Relaxed structures from a DFT study of interstitial H near the interface of Si2N2O on Si(001)

They can include metastable forms and reference structures, such as a clean host or a free molecule. Learned potentials proposed many of the starting structures, and made any amorphous part.

A periodic cell (H9N50O25Si161, charge -1), relaxed in r2SCAN:
245
Lattice="11.5491 0 0 0 11.5491 0 -0.0578 0.2343 28.0609" pbc="T T T"
H 11.286 6.209 0.049
O 7.356 7.464 0.113
N 11.317 0.211 0.182
N 3.5 3.323 0.378
Si 9.487 3.869 0.726
Si 6.528 11.473 0.678
Si 10.64 7.504 0.771
Si 1.371 0.328 0.904
Si 5.099 3.695 0.933
Si 5.894 7.642 0.873
Si 1.426 7.801 0.915
Si 9.685 0.028 1.02
Si 2.077 4.032 1.15
Si 1.913 9.825 2.048
Si 5.808 1.804 2.115
Si 9.593 5.832 2.066
Si 9.724 9.541 2.148
Si 5.971 9.646 2.12
Si 9.511 2.021 2.235
Si 5.574 5.714 2.189
Si 1.654 2.093 2.412
Si 1.928 5.993 2.364
Si 3.9 9.771 3.387
Si 3.793 1.917 3.485
Si 7.634 5.824 3.451
Si 7.621 1.984 3.595
Si 11.457 5.775 3.57
Si 7.826 9.642 3.555
Si 0.033 9.73 3.552
Si 11.338 2.03 3.737
Si 3.82 5.929 3.699
Si 3.824 0.052 4.896
Si 3.826 3.88 4.872
Si 7.658 3.94 4.892
Si 7.673 7.728 4.9
Si 11.514 7.766 4.887
Si 3.859 7.903 4.916
Si 7.679 11.578 4.918
Si 11.497 0.045 4.978
Si 11.466 3.946 5.03
Si 1.903 0.068 6.281
Si 5.748 0.075 6.268
Si 1.913 3.892 6.264
Si 5.736 3.937 6.253
Si 9.535 3.94 6.327
Si 1.903 7.787 6.255
Si 5.764 7.812 6.296
Si 9.595 7.751 6.283
Si 9.573 11.596 6.322
Si 1.909 1.993 7.644
Si 5.75 2.017 7.621
Si 1.927 5.83 7.601
Si 5.727 5.848 7.633
Si 1.886 9.697 7.645
Si 9.575 1.997 7.656
Si 9.577 5.845 7.682
Si 5.75 9.73 7.665
Si 9.567 9.677 7.675
Si 3.831 2.027 8.995
Si 7.654 2.009 9.013
Si 11.52 2.004 8.992
Si 0.001 5.803 8.976
Si 3.811 5.821 9.007
Si 7.642 5.837 9.024
Si 3.815 9.717 9.016
Si 11.519 9.692 9.014
Si 7.651 9.724 9.05
Si -0.004 7.724 10.319
Si 3.815 7.756 10.329
Si 3.826 0.128 10.365
Si 7.655 0.12 10.406
Si 11.523 0.096 10.359
Si -0.013 3.903 10.396
Si 3.805 3.909 10.415
Si 7.655 3.905 10.411
Si 7.636 7.767 10.357
Si 9.606 7.731 11.636
Si 9.608 0.108 11.727
Si 1.904 0.166 11.723
Si 5.712 7.727 11.707
Si 1.908 7.761 11.694
Si 5.72 0.129 11.771
Si 1.884 3.903 11.817
Si 5.725 3.883 11.79
Si 9.605 3.897 11.764
Si 9.619 9.658 12.949
Si 1.899 9.744 12.955
Si 5.69 9.677 12.988
Si 5.739 5.817 13.116
Si 1.914 5.875 13.118
Si 9.568 5.863 13.06
Si 9.651 1.984 13.179
Si 1.883 1.999 13.262
Si 5.714 2.012 13.255
Si 7.662 9.545 14.209
Si 3.767 9.7 14.341
Si -0.006 9.827 14.283
Si 11.485 5.995 14.393
Si 7.728 1.94 14.53
Si 3.845 5.803 14.513
Si 7.671 5.779 14.472
Si 3.783 1.988 14.711
Si 11.51 2.042 14.694
Si 7.654 11.369 15.6
Si 3.771 7.807 15.724
Si 7.595 7.751 15.737
Si -0.026 8 15.672
Si 7.815 3.89 15.907
Si -0.004 4.192 15.852
Si 3.791 11.443 15.914
Si 11.433 11.495 15.945
Si 3.802 4.005 16.091
Si 9.553 8.222 16.916
Si 5.841 10.695 16.902
Si 1.848 7.869 17.088
Si 5.646 8.178 17.066
Si 5.893 3.672 17.232
Si 9.361 11.12 17.174
Si 9.732 4.42 17.325
Si 1.793 4.645 17.331
Si 1.821 11.108 17.262
O 9.285 1.008 18.01
N 1.683 6.305 18.033
N 1.897 9.448 17.987
N 9.097 9.591 18.06
N 6.084 2.195 18.266
H 10.071 3.349 18.286
O 5.315 7.267 18.435
O 1.484 3.505 18.492
Si 9.767 6.582 18.471
N 1.925 0.663 18.607
N 6.309 4.695 18.629
Si 6.151 0.496 18.734
N 8.257 7.155 19.098
Si 1.721 2.207 19.425
Si 5.499 5.978 19.429
Si 8.849 1.457 19.496
Si 6.643 3.264 19.509
Si 8.296 8.85 19.489
N 4.851 11.212 19.612
Si 3.31 0.344 19.718
Si 1.114 6.552 19.691
N 11.018 7.04 19.653
Si 1.648 9.455 19.693
N 7.495 0.478 19.882
H 7.911 6.674 19.923
O 6.812 9.388 19.942
N 3.369 2.054 19.963
N 8.241 3.016 19.974
N 4.107 5.135 20.001
O 0.069 9.65 20.038
N 2.103 7.911 20.344
O 10.123 1.167 20.452
N 2.506 10.634 20.611
Si 4.117 3.409 20.67
Si 10.842 8.394 20.735
O 5.71 3.117 20.846
N 1.341 5.305 20.784
O 6.268 6.478 20.833
Si 5.507 10.014 20.762
N 0.805 2.484 20.94
N 9.224 8.784 20.952
Si 2.998 5.469 21.25
N 4.724 8.591 21.442
Si 7.487 0.336 21.602
Si 10.844 2.064 21.605
Si 8.427 3.263 21.694
O 10.039 3.493 21.791
Si 1.343 3.891 21.797
Si 3.07 8.132 21.816
N 3.061 3.875 21.883
N 6.017 11.143 21.998
H 7.687 4.438 22.129
Si 5.906 7.449 22.117
O -0.028 8.181 22.197
Si 2.405 10.786 22.288
N 8.712 10.977 22.338
N 8.029 1.769 22.497
N 3.054 6.582 22.52
Si 8.682 9.294 22.494
O 3.599 0.194 22.709
N 7.166 8.474 22.756
O 1.067 11.441 22.857
N 2.576 9.264 22.99
Si 5.115 0.339 23.225
N 10.74 1.423 23.228
Si 9.127 0.712 23.425
N 5.139 2.051 23.39
N 0.795 4.251 23.421
H 6.018 2.546 23.464
N 5.383 6.379 23.465
H 6.797 8.789 23.655
Si 11.094 8.065 23.763
Si 0.803 1.099 23.916
O 7.943 6.044 23.873
N 9.732 9.123 23.92
N 2.171 2.152 23.986
Si 3.775 5.976 23.998
N 10.518 6.494 23.951
Si 3.839 2.616 24.319
Si 11.307 5.088 24.404
N 3.479 4.328 24.458
Si 6.521 5.954 24.621
Si 1.861 3.726 24.728
Si 2.183 9.355 24.652
Si 9.202 5.925 24.84
N 5.378 11.359 24.816
N 0.879 8.198 24.857
N 8.491 11.548 24.904
N 9.875 4.34 25.022
H 1.745 10.683 24.955
H 5.194 10.41 25.114
O 6.534 4.451 25.227
Si 9.193 10.027 25.289
N 3.228 6.806 25.401
O 0.557 0.71 25.471
O 3.459 9.315 25.727
N 0.747 5.471 25.809
O 6.43 7.098 25.782
Si 1.531 6.967 25.888
N 4.109 2.076 25.982
Si 5.393 0.968 26.081
N 6.843 1.939 26.142
O 8.064 9.172 26.103
N 9.772 1.712 26.306
O 8.902 6.66 26.254
O 10.401 10.486 26.279
Si 8.236 0.962 26.379
N 1.619 3.229 26.379
Si 9.755 3.403 26.446
Si 10.965 0.469 26.563
Si 6.864 3.605 26.603
Si 7.696 7.69 26.619
Si 3.572 7.963 26.644
Si 2.927 2.424 27.168
Si 0.771 4.437 27.29
N 8.361 3.861 27.356
N 2.031 7.668 27.393
O 5.426 11.647 27.466
O 5.777 4.227 27.586
H 10.066 8.319 27.577
N 10.78 3.915 27.7
O 4.745 8.062 27.716
O 2.409 0.996 27.806
N 8.121 0.273 28.008

A periodic cell (H9N50O25Si161, charge -1), relaxed in r2SCAN:
245
Lattice="11.5491 0 0 0 11.5491 0 -0.0578 0.2343 28.0609" pbc="T T T"
O 7.326 7.434 0.044
N 11.353 0.219 0.179
N 3.515 3.301 0.419
Si 5.712 7.294 0.521
Si 9.515 3.917 0.741
Si 6.547 11.39 0.705
Si 1.409 0.308 0.91
Si 1.362 7.761 0.913
Si 9.715 0.084 0.986
Si 10.474 7.796 1.009
Si 5.107 3.623 1.059
Si 2.093 4.007 1.177
Si 5.974 9.429 1.985
Si 9.61 5.869 2.104
Si 1.921 9.786 2.059
Si 5.808 1.71 2.169
Si 9.529 2.048 2.256
Si 5.567 5.688 2.255
Si 9.749 9.663 2.264
Si 1.678 2.062 2.435
Si 1.928 5.974 2.381
Si 3.959 9.724 3.347
Si 3.804 1.877 3.531
Si 7.63 5.808 3.474
Si 7.739 9.591 3.528
Si 7.63 1.961 3.613
Si 11.473 5.766 3.607
Si 0.096 9.733 3.617
Si 3.814 5.906 3.737
Si 11.358 2.022 3.753
Si 3.82 3.854 4.897
Si 7.676 3.921 4.905
Si 7.689 7.706 4.918
Si 11.535 7.756 4.928
Si 3.866 7.894 4.922
Si 3.823 11.538 4.894
Si 7.703 11.54 4.906
Si 11.51 0.054 5.023
Si 11.476 3.932 5.056
Si 1.92 3.874 6.292
Si 5.744 3.923 6.257
Si 9.542 3.919 6.346
Si 9.604 7.741 6.307
Si 1.928 7.777 6.281
Si 5.771 7.792 6.302
Si 1.925 11.596 6.306
Si 5.76 11.592 6.254
Si 9.574 11.572 6.341
Si 5.762 1.993 7.61
Si 1.937 5.816 7.619
Si 5.737 5.832 7.64
Si 1.916 1.974 7.663
Si 9.582 1.976 7.671
Si 9.589 5.828 7.695
Si 1.893 9.683 7.672
Si 5.765 9.713 7.668
Si 9.581 9.662 7.699
Si 3.848 2.013 8.996
Si 7.656 1.996 9.016
Si 11.527 1.985 9.007
Si 0.011 5.793 8.99
Si 3.824 5.81 9.017
Si 7.651 5.826 9.031
Si 3.832 9.707 9.025
Si 11.529 9.68 9.037
Si 7.658 9.712 9.062
Si 0.005 7.712 10.333
Si 3.828 7.747 10.336
Si 3.838 0.12 10.371
Si 7.661 0.112 10.413
Si -0.004 3.89 10.402
Si 3.819 3.897 10.418
Si 7.663 3.894 10.415
Si 7.645 7.756 10.364
Si -0.018 11.634 10.377
Si 9.613 7.724 11.643
Si 9.613 0.103 11.736
Si 1.915 0.162 11.729
Si 5.722 7.721 11.713
Si 1.921 7.755 11.7
Si 5.729 0.126 11.777
Si 1.896 3.896 11.818
Si 5.736 3.879 11.794
Si 9.613 3.89 11.766
Si 1.909 9.741 12.958
Si 5.698 9.675 12.989
Si 9.626 9.652 12.952
Si 5.749 5.812 13.12
Si 1.925 5.87 13.119
Si 9.576 5.857 13.063
Si 9.658 1.982 13.183
Si 1.893 1.997 13.267
Si 5.723 2.011 13.259
Si 7.669 9.545 14.209
Si 3.776 9.703 14.341
Si 0.002 9.828 14.281
Si 11.494 5.995 14.391
Si 7.736 1.943 14.532
Si 3.854 5.805 14.515
Si 7.679 5.777 14.474
Si -0.03 2.045 14.694
Si 3.793 1.992 14.712
Si 7.662 11.373 15.596
Si 3.778 7.812 15.721
Si 7.597 7.753 15.734
Si -0.021 8.001 15.669
Si 7.825 3.892 15.909
Si 0.005 4.196 15.852
Si 3.803 11.449 15.911
Si 11.441 11.499 15.94
Si 3.811 4.01 16.092
Si 9.554 8.228 16.907
Si 5.851 10.702 16.901
Si 1.855 7.879 17.082
Si 5.651 8.187 17.062
Si 5.901 3.682 17.23
Si 9.37 11.127 17.167
Si 9.742 4.426 17.325
Si 1.803 4.658 17.327
Si 1.83 11.123 17.254
O 9.301 1.016 18.002
N 1.694 6.316 18.027
N 1.904 9.463 17.976
N 9.099 9.598 18.051
N 6.095 2.206 18.263
H 10.088 3.36 18.288
O 5.318 7.28 18.43
O 1.492 3.525 18.492
Si 9.768 6.59 18.461
N 1.942 0.689 18.59
N 6.313 4.708 18.626
Si 6.171 0.509 18.729
N 8.26 7.165 19.095
Si 1.732 2.228 19.422
Si 5.503 5.993 19.426
Si 8.866 1.469 19.487
Si 6.652 3.277 19.505
Si 8.295 8.862 19.48
N 11.025 7.056 19.631
N 4.87 11.237 19.608
Si 3.328 0.369 19.696
Si 1.123 6.566 19.683
Si 1.663 9.471 19.682
N 7.516 0.486 19.876
H 7.917 6.686 19.923
O 6.811 9.396 19.945
N 3.379 2.075 19.963
N 8.252 3.026 19.961
N 4.112 5.153 20
O 0.086 9.667 20.038
N 2.115 7.925 20.328
O 10.142 1.187 20.445
N 2.532 10.655 20.586
Si 4.127 3.432 20.67
Si 10.843 8.408 20.711
O 5.72 3.133 20.842
N 1.351 5.327 20.787
O 6.263 6.505 20.827
Si 5.512 10.038 20.765
N 0.818 2.511 20.936
N 9.229 8.813 20.935
Si 3.008 5.495 21.255
N 4.721 8.624 21.459
Si 7.508 0.353 21.598
Si 10.858 2.088 21.597
Si 8.441 3.281 21.678
O 10.051 3.517 21.779
Si 1.358 3.913 21.796
Si 3.061 8.155 21.81
N 3.075 3.9 21.887
N 6.038 11.164 21.995
H 7.689 4.452 22.098
Si 5.906 7.471 22.117
O -0.044 8.153 22.17
Si 2.415 10.819 22.258
N 8.73 10.996 22.341
N 8.05 1.788 22.489
N 3.053 6.611 22.523
Si 8.688 9.31 22.483
O 3.63 11.712 22.747
N 7.188 8.465 22.757
O 1.098 11.547 22.778
N 2.494 9.286 22.947
Si 5.146 0.349 23.238
N 10.758 1.459 23.226
Si 9.153 0.737 23.418
N 5.163 2.067 23.389
H 6.05 2.553 23.428
N 0.817 4.26 23.431
N 5.383 6.394 23.456
Si 11.059 8.017 23.725
H 6.879 8.685 23.705
O 7.922 5.954 23.847
Si 0.838 1.151 23.895
N 10.492 6.446 23.9
N 9.738 9.117 23.902
N 2.223 2.182 23.979
Si 3.781 6.028 24.01
Si 3.883 2.652 24.33
Si 11.314 5.082 24.41
N 3.501 4.372 24.474
Si 6.516 6.004 24.629
Si 2.02 9.367 24.584
Si 1.897 3.74 24.722
Si 9.188 5.885 24.805
N 0.831 8.125 24.815
H 1.367 10.607 24.828
N 5.444 11.384 24.827
N 8.56 11.575 24.911
N 9.89 4.32 25.025
H 5.289 10.432 25.128
Si 9.269 10.052 25.279
O 6.481 4.564 25.369
N 3.244 6.901 25.399
O 0.602 0.798 25.464
O 6.497 7.287 25.634
O 3.245 9.455 25.682
N 0.75 5.475 25.828
Si 1.545 6.966 25.869
N 4.156 2.099 25.987
Si 5.452 1 26.087
N 6.907 1.973 26.114
O 8.915 6.668 26.2
O 8.189 9.224 26.166
O 10.509 10.506 26.235
Si 8.279 0.98 26.385
N 9.817 1.738 26.355
N 1.671 3.228 26.379
Si 9.784 3.429 26.471
Si 11.021 0.499 26.553
Si 7.741 7.736 26.582
Si 3.499 8.139 26.624
Si 6.892 3.617 26.655
Si 2.976 2.421 27.185
Si 0.83 4.408 27.284
N 8.401 3.896 27.379
N 1.971 7.692 27.382
O 5.473 11.694 27.472
O 5.832 4.048 27.732
N 10.811 4.004 27.71
H 5.24 6.376 27.681
H 10.019 8.146 27.653
O 4.637 8.548 27.677
O 2.439 0.99 27.809
N 8.157 0.274 28.008

A periodic cell (H9N50O25Si161, net moment 1 μB), relaxed in r2SCAN:
245
Lattice="11.5491 0 0 0 11.5491 0 -0.0578 0.2343 28.0609" pbc="T T T"
O 7.363 7.482 0.091
N 11.315 0.234 0.169
N 3.471 3.34 0.355
Si 9.185 3.946 0.729
Si 6.529 11.493 0.666
Si 1.369 0.336 0.894
Si 5.092 3.699 0.885
Si 5.903 7.623 0.857
Si 1.371 7.767 0.909
Si 9.693 0.121 0.987
Si 10.489 7.806 1.013
Si 2.039 4.025 1.128
H 7.77 4.088 1.409
Si 1.904 9.808 2.044
Si 5.818 1.826 2.104
Si 9.695 5.853 2.098
Si 5.969 9.642 2.101
Si 9.552 2.101 2.238
Si 5.639 5.694 2.173
Si 9.762 9.682 2.251
Si 1.677 2.091 2.42
Si 1.942 5.983 2.366
Si 7.695 5.833 3.426
Si 3.907 9.762 3.376
Si 3.818 1.913 3.477
Si 7.65 1.986 3.571
Si 11.507 5.81 3.617
Si 7.794 9.624 3.572
Si 0.098 9.758 3.618
Si 11.363 2.035 3.739
Si 3.864 5.929 3.66
Si 3.843 0.048 4.888
Si 7.706 0.041 4.912
Si 3.846 3.888 4.859
Si 7.683 3.949 4.875
Si 7.702 7.702 4.917
Si 0.01 7.782 4.94
Si 3.882 7.891 4.908
Si 11.528 0.083 5.023
Si 11.494 3.956 5.042
Si 5.761 3.939 6.235
Si 1.942 0.074 6.301
Si 5.768 0.066 6.258
Si 9.587 0.052 6.334
Si 1.943 3.896 6.264
Si 9.552 3.938 6.321
Si 1.949 7.798 6.279
Si 5.785 7.811 6.294
Si 9.619 7.764 6.301
Si 5.771 2.017 7.606
Si 1.95 5.831 7.608
Si 5.747 5.845 7.627
Si 1.937 2.002 7.652
Si 9.592 2.004 7.661
Si 9.598 5.844 7.681
Si 1.922 9.705 7.666
Si 5.773 9.728 7.664
Si 9.592 9.685 7.689
Si -0.008 2.006 8.991
Si 3.861 2.028 8.994
Si 7.668 2.013 9.009
Si 0.02 5.802 8.975
Si 3.836 5.82 9.008
Si 7.66 5.835 9.019
Si -0.004 9.697 9.02
Si 3.847 9.723 9.028
Si 7.669 9.727 9.052
Si 0.014 7.725 10.315
Si 3.838 7.757 10.329
Si -0.006 0.1 10.36
Si 3.85 0.133 10.369
Si 7.671 0.124 10.404
Si 0.004 3.903 10.393
Si 3.828 3.91 10.414
Si 7.671 3.907 10.408
Si 7.655 7.767 10.351
Si 9.623 7.73 11.632
Si 9.625 0.11 11.723
Si 1.923 0.17 11.721
Si 5.732 7.725 11.706
Si 1.926 7.761 11.689
Si 5.74 0.133 11.774
Si 1.903 3.903 11.811
Si 5.744 3.885 11.79
Si 9.622 3.897 11.758
Si 1.912 9.745 12.947
Si 9.632 9.658 12.941
Si 5.705 9.679 12.982
Si 5.757 5.818 13.114
Si 1.929 5.875 13.11
Si 9.582 5.862 13.054
Si 9.664 1.986 13.174
Si 1.897 2.002 13.258
Si 5.729 2.015 13.254
Si 7.677 9.542 14.204
Si 3.779 9.701 14.335
Si 0.007 9.829 14.277
Si 11.499 5.995 14.386
Si 7.742 1.942 14.528
Si 3.857 5.805 14.507
Si 7.687 5.777 14.47
Si -0.026 2.045 14.689
Si 3.796 1.991 14.707
Si 7.662 11.369 15.59
Si 7.604 7.75 15.733
Si 3.78 7.807 15.716
Si -0.019 8 15.663
Si 0.003 4.194 15.846
Si 7.826 3.89 15.906
Si 3.801 11.445 15.905
Si 11.44 11.498 15.936
Si 3.81 4.008 16.084
Si 9.561 8.222 16.911
Si 5.849 10.695 16.894
Si 1.856 7.869 17.08
Si 5.652 8.177 17.061
Si 5.898 3.674 17.227
Si 9.367 11.12 17.168
Si 9.742 4.42 17.324
Si 1.799 4.649 17.327
Si 1.827 11.109 17.256
O 9.284 1.009 17.998
N 1.687 6.309 18.025
N 1.905 9.449 17.973
N 9.102 9.591 18.05
N 6.085 2.197 18.257
H 10.089 3.348 18.28
O 5.319 7.267 18.427
O 1.491 3.506 18.482
Si 9.771 6.582 18.469
N 1.929 0.664 18.597
N 6.31 4.697 18.622
Si 6.153 0.499 18.725
N 8.258 7.156 19.087
Si 1.726 2.209 19.417
Si 5.502 5.979 19.425
Si 8.85 1.459 19.485
Si 6.645 3.265 19.503
Si 8.298 8.85 19.481
N 11.019 7.042 19.648
N 4.852 11.212 19.596
Si 3.312 0.344 19.711
Si 1.115 6.555 19.686
Si 1.649 9.455 19.68
N 7.495 0.48 19.871
H 7.91 6.675 19.912
O 6.813 9.388 19.925
N 3.373 2.054 19.954
N 8.245 3.018 19.961
N 4.108 5.137 19.996
O 0.068 9.653 20.009
N 2.102 7.913 20.335
O 10.127 1.166 20.437
N 2.507 10.63 20.599
Si 4.119 3.41 20.663
Si 10.844 8.405 20.723
Si 5.507 10.012 20.746
O 5.712 3.118 20.84
N 1.341 5.304 20.774
O 6.272 6.479 20.827
N 0.809 2.484 20.933
N 9.224 8.787 20.943
Si 2.997 5.47 21.244
N 4.722 8.589 21.424
Si 7.484 0.34 21.591
Si 10.845 2.065 21.588
Si 8.432 3.268 21.681
O 10.045 3.494 21.775
Si 1.342 3.895 21.788
Si 3.071 8.13 21.808
N 3.061 3.875 21.877
N 6.015 11.14 21.984
H 7.693 4.446 22.113
Si 5.902 7.455 22.107
O -0.019 8.215 22.185
Si 2.406 10.78 22.275
N 8.706 10.98 22.329
N 8.031 1.774 22.484
N 3.038 6.582 22.516
Si 8.68 9.298 22.484
O 3.593 0.203 22.681
N 7.162 8.479 22.746
O 1.059 11.418 22.844
N 2.596 9.264 22.988
Si 5.106 0.328 23.21
N 10.741 1.421 23.21
Si 9.128 0.716 23.407
N 5.143 2.038 23.384
N 0.802 4.264 23.421
H 6.021 2.535 23.451
N 5.362 6.4 23.457
H 6.779 8.818 23.63
Si 11.094 8.08 23.746
Si 0.796 1.081 23.894
O 7.928 6.039 23.863
N 10.52 6.506 23.913
N 9.73 9.134 23.913
N 2.17 2.131 23.966
Si 3.758 5.972 23.993
Si 3.843 2.608 24.304
Si 11.309 5.108 24.398
N 3.465 4.316 24.452
Si 6.502 5.942 24.594
Si 2.192 9.358 24.647
Si 1.855 3.689 24.694
Si 9.204 5.933 24.807
N 0.875 8.216 24.847
N 5.347 11.331 24.802
H 1.788 10.699 24.946
N 8.502 11.561 24.895
N 9.877 4.347 24.972
O 6.445 4.418 25.134
H 5.137 10.385 25.094
Si 9.186 10.032 25.281
O 0.546 0.69 25.45
N 3.202 6.788 25.408
O 3.451 9.296 25.745
O 6.43 7.053 25.791
N 0.67 5.515 25.854
Si 1.503 6.972 25.876
N 4.089 2.062 25.969
Si 5.37 0.942 26.063
N 6.814 1.913 26.103
O 8.044 9.18 26.083
O 8.933 6.699 26.218
N 9.774 1.739 26.31
O 10.38 10.489 26.299
Si 8.235 0.987 26.353
N 1.574 3.226 26.354
Si 9.739 3.448 26.424
Si 10.952 0.48 26.541
Si 6.808 3.591 26.509
Si 7.697 7.687 26.59
Si 3.546 7.939 26.654
Si 2.905 2.437 27.144
N 8.303 3.888 27.206
Si 0.693 4.4 27.276
N 1.984 7.666 27.393
O 5.721 4.189 27.511
O 5.424 11.637 27.462
N 10.674 4.028 27.713
O 4.714 8.018 27.735
H 10.026 8.17 27.66
O 2.398 1.008 27.798
N 8.128 0.303 28.007

A periodic cell (H9N50O25Si161, net moment 1 μB), relaxed in r2SCAN:
245
Lattice="11.5491 0 0 0 11.5491 0 -0.0578 0.2343 28.0609" pbc="T T T"
N 11.402 0.245 0.15
O 7.356 7.541 0.107
N 3.606 3.434 0.441
Si 6.603 11.454 0.682
Si 1.458 0.349 0.893
Si 5.9 7.681 0.884
Si 1.395 7.784 0.936
Si 9.77 0.122 0.991
Si 5.233 3.744 0.965
Si 9.786 3.902 0.964
Si 10.532 7.815 1.025
Si 2.159 4.078 1.218
Si 1.957 9.825 2.046
Si 5.89 1.806 2.093
Si 6.006 9.662 2.142
Si 5.692 5.747 2.199
Si 9.777 5.898 2.194
Si 9.81 9.692 2.258
Si 9.672 2.019 2.365
Si 1.75 2.093 2.429
Si 1.988 6.033 2.419
Si 3.947 9.766 3.4
Si 3.888 1.921 3.49
Si 7.74 5.822 3.468
Si 7.698 1.974 3.598
Si 7.848 9.619 3.587
Si 0.151 9.755 3.629
Si 0.034 5.822 3.704
Si 3.917 5.932 3.705
Si 11.486 2.009 3.825
Si 3.888 0.052 4.902
Si 3.894 3.881 4.883
Si 7.725 3.93 4.904
Si 7.751 7.708 4.937
Si 3.937 7.901 4.936
Si 7.753 11.577 4.931
Si 0.063 7.803 4.983
Si 0.046 0.049 5.07
Si 0.002 3.946 5.091
Si 2.004 0.062 6.337
Si 5.812 0.059 6.274
Si 1.998 3.897 6.304
Si 5.8 3.935 6.262
Si 9.594 3.931 6.349
Si 2.005 7.798 6.311
Si 5.833 7.806 6.32
Si 9.662 7.76 6.328
Si 9.633 11.594 6.354
Si 5.803 2.007 7.621
Si 1.988 5.832 7.634
Si 5.781 5.841 7.644
Si 1.973 1.996 7.676
Si 9.625 1.994 7.68
Si 9.63 5.839 7.699
Si 1.97 9.699 7.695
Si 5.808 9.724 7.681
Si 9.618 9.68 7.706
Si 0.021 2 9.009
Si 3.894 2.019 9.014
Si 7.695 2.003 9.024
Si 0.049 5.8 8.993
Si 3.869 5.816 9.03
Si 7.689 5.829 9.034
Si 0.027 9.692 9.031
Si 3.888 9.713 9.053
Si 7.698 9.721 9.07
Si 0.032 7.723 10.331
Si 0.014 0.092 10.374
Si 3.872 0.124 10.387
Si 7.687 0.116 10.419
Si 0.023 3.899 10.408
Si 3.849 3.901 10.43
Si 7.688 3.899 10.42
Si 3.86 7.748 10.351
Si 7.669 7.759 10.366
Si 9.635 7.725 11.637
Si 9.639 0.102 11.729
Si 1.939 0.162 11.73
Si 5.748 7.716 11.722
Si 1.942 7.755 11.7
Si 5.758 0.125 11.785
Si 1.919 3.894 11.817
Si 5.761 3.875 11.798
Si 9.634 3.887 11.762
Si 9.631 9.649 12.946
Si 1.915 9.739 12.957
Si 5.709 9.67 12.994
Si 5.761 5.805 13.123
Si 1.934 5.865 13.114
Si 9.584 5.854 13.051
Si 9.667 1.977 13.175
Si 1.899 1.993 13.262
Si 5.734 2.006 13.26
Si 7.676 9.534 14.213
Si 3.779 9.693 14.342
Si 0.001 9.811 14.276
Si 11.498 5.981 14.378
Si 7.743 1.932 14.53
Si 3.857 5.794 14.511
Si 7.691 5.774 14.472
Si -0.031 2.03 14.688
Si 3.795 1.978 14.71
Si 7.651 11.364 15.593
Si 7.598 7.741 15.74
Si 3.775 7.796 15.716
Si 11.513 7.978 15.659
Si -0.02 4.176 15.83
Si 7.822 3.883 15.896
Si 3.784 11.44 15.913
Si 11.414 11.482 15.926
Si 3.787 3.994 16.077
Si 9.552 8.21 16.919
Si 5.835 10.687 16.887
Si 1.84 7.849 17.057
Si 5.642 8.184 17.052
Si 5.88 3.674 17.186
Si 1.791 11.087 17.226
Si 9.349 11.105 17.162
Si 9.726 4.407 17.316
Si 1.768 4.632 17.294
O 9.264 0.995 18.004
N 1.67 6.285 18.025
N 1.871 9.428 17.964
N 9.087 9.583 18.068
N 6.073 2.198 18.243
H 10.072 3.344 18.286
O 5.295 7.285 18.439
O 1.433 3.511 18.484
Si 9.742 6.561 18.466
N 1.865 0.641 18.59
N 6.279 4.701 18.608
Si 6.132 0.498 18.707
N 8.24 7.145 19.119
Si 1.663 2.191 19.373
Si 5.491 5.992 19.403
Si 8.821 1.444 19.478
Si 6.647 3.271 19.464
Si 8.288 8.848 19.488
N 4.825 11.228 19.602
Si 3.268 0.325 19.669
Si 1.099 6.532 19.662
N 10.999 6.986 19.672
Si 1.618 9.424 19.655
N 7.459 0.485 19.883
N 3.325 2.055 19.884
N 8.23 3.014 19.957
N 4.063 5.14 19.975
H 7.919 6.671 19.958
O 6.809 9.395 19.975
O 0.052 9.604 20.047
N 2.092 7.885 20.327
O 10.095 1.153 20.44
Si 4.107 3.423 20.467
N 2.473 10.606 20.57
Si 10.824 8.348 20.739
Si 5.486 10.036 20.747
O 5.67 3.135 20.784
N 1.364 5.27 20.775
O 6.211 6.468 20.838
N 0.78 2.479 20.937
N 9.218 8.78 20.956
Si 2.993 5.481 21.253
N 4.709 8.612 21.429
Si 7.448 0.341 21.6
Si 10.806 2.052 21.583
Si 8.407 3.268 21.67
O 10.024 3.496 21.776
Si 1.233 3.908 21.791
Si 3.056 8.155 21.785
N 3.083 3.794 21.851
N 5.971 11.159 22.008
H 7.662 4.446 22.091
Si 5.893 7.479 22.104
O -0.046 8.102 22.201
Si 2.357 10.786 22.237
N 8.668 10.98 22.344
N 7.998 1.781 22.488
N 3.03 6.597 22.501
Si 8.679 9.295 22.49
O 3.523 0.276 22.562
N 7.187 8.432 22.774
O 1.027 11.433 22.834
N 2.566 9.285 22.979
Si 5.01 0.401 23.165
N 10.704 1.424 23.203
N 5.053 2.119 23.258
H 5.929 2.621 23.268
Si 3.593 2.95 23.33
Si 9.092 0.72 23.415
N 0.789 4.24 23.46
N 5.351 6.465 23.466
H 6.857 8.673 23.709
Si 11.062 8.011 23.763
Si 0.766 1.115 23.859
N 2.167 2.163 23.9
N 9.742 9.125 23.911
O 7.882 5.855 23.981
Si 3.75 6.051 23.987
N 10.474 6.444 23.995
N 3.446 4.372 24.319
Si 11.289 5.049 24.476
Si 6.425 5.924 24.634
Si 2.128 9.345 24.639
Si 1.928 3.682 24.783
N 0.871 8.14 24.833
N 5.158 11.399 24.765
Si 9.173 5.877 24.913
N 8.512 11.572 24.914
H 4.992 10.426 24.994
H 1.628 10.649 24.956
O 6.102 4.402 25.087
N 9.87 4.328 25.162
Si 9.217 10.044 25.283
O 0.575 0.802 25.436
N 3.233 6.788 25.439
O 3.397 9.309 25.726
O 6.423 7.042 25.821
N 0.761 5.44 25.858
Si 1.528 6.944 25.894
N 6.851 1.899 26.039
Si 5.425 0.853 26.101
O 8.076 9.175 26.073
Si 5.849 3.283 26.233
O 10.444 10.523 26.25
N 4.45 2.259 26.303
O 8.904 6.684 26.289
Si 8.267 1.016 26.371
N 9.793 1.767 26.351
N 1.787 3.218 26.415
Si 10.994 0.518 26.543
Si 9.749 3.451 26.63
Si 7.687 7.703 26.618
Si 3.54 7.976 26.674
Si 3.083 2.486 27.281
Si 0.905 4.387 27.318
N 1.988 7.658 27.402
O 5.568 11.463 27.418
O 5.935 4.201 27.567
N 8.569 3.944 27.749
O 4.715 8.077 27.741
H 10.06 8.145 27.671
O 2.542 1.028 27.82
N 10.939 3.894 27.783
H 7.575 4.071 27.791
N 8.189 0.321 28.009
